First-principles data

Q: What does r²SCAN0 give for Au3 Cs1 Rb2 Sb2 in C2/m?
A: The theoretical band gap is 2.26 eV.

Q: What does GW (G₀W₀@r²SCAN) give for the (10-10) facet of Al2 As3 Ga1 in P63mc (6.9 Å thick layer)?
A: The theoretical band gap is 2.49 eV.

Task: estimate the HISS result for the (10-10) facet of In3 Rh2 Sc3 in P-62m (6.4 Å thick layer).
Answer: theoretical band gap 0.00 eV

Q: What does HSEsol give for the (010) facet of Bi1 Sc1 Se3 in P21/m (7.9 Å thick layer)?
A: The theoretical band gap is 2.08 eV.

Q: What does DFT-r2SCAN give for a 2D slab of Pt1 Se3 Te1 V1 in Pm (2 layers thick)?
A: The theoretical band gap is 0.00 eV.

Task: estimate the DFT-HSE06 result for Ge1 La1 P1 Pd1 in P4/nmm.
Answer: theoretical band gap 0.00 eV

Q: What does HISS give for the (110) facet of Cu1 Hf5 Rh4 in P4/mmm (6.9 Å thick layer)?
A: The theoretical band gap is 0.00 eV.

Q: What does PBEsol+DMFT give for the (001) facet of Al1 Ni2 Pt6 in C2/m (7.7 Å thick layer)?
A: The theoretical band gap is 0.00 eV.

Task: estimate the DFT-r2SCAN result for a film with its surfaces parallel to the (110) planes of Ni1 Sc1 (roughly 9 Å in thickness, outermost Ni sites occupied by Pd).
Answer: theoretical band gap 0.00 eV

Q: What does DFT-r2SCAN give for ordered LiIn0.5Ga0.5S2 in I-4?
A: The theoretical band gap is 3.08 eV.

Q: What does WC give for the (100) surface of MgZrTiO5 in C2/m (10.0 Å film)?
A: The theoretical band gap is 2.73 eV.

Task: estimate the r²SCAN+SOC result for the (010) surface of Zr3S in Cmcm (5.0 Å film).
Answer: theoretical band gap 0.00 eV

As measured, bulk In2O3 (corundum type, R-3c) has a band gap of 3.0 eV (approximate).
Task: estimate the r²SCAN+rVV10 result for the (11-20) facet of corundum-type indium sesquioxide in R-3c (5.5 Å thick layer).
Answer: theoretical band gap 1.29 eV

Q: What does DFT-HSE06 give for the (100) facet of Pd5 Si1 Zn2 in Pbam (8.1 Å thick layer)?
A: The theoretical band gap is 0.00 eV.

Task: estimate the DFT-HSE06 result for Co3 Rh1 Sb8 in P1.
Answer: theoretical band gap 0.00 eV

Q: What does HSEsol give for a 2D slab of Pd5 Se2 Sn1 in I4/mmm (2 layers thick)?
A: The theoretical band gap is 0.00 eV.